Simulation summary

| formula | symmetry | system | method | remark | energy relative to the Pm ordering with 50% unlike pairs [meV per atom] |
|---|---|---|---|---|---|
| S5 Se3 Sn4 | Pm | Pm ordered phase, 33% dissimilar pairs | LDA | doubtful: it includes the strain energy of another functional's geometry | 2.562 |
| Ge2 Mg1 O4 Zn1 | Pm | Pm ordered phase, 42% dissimilar pairs | r2SCAN | - | -101.5 |